Computed values

r2SCAN run on HfNb2TiO8 [#6], under 8 GPa pressure finished: lattice constant a = 4.763 Å, lattice constant b = 3.013 Å, lattice constant c = 9.436 Å, density = 6.625 g/cm³, mean distance to the nearest neighbour = 1.975 Å